First-principles data

Task: estimate the PBEsol result for HfAu$_2$ [I4/mmm, tetragonal].
Answer: ΔH$_f$ -0.63 eV/atom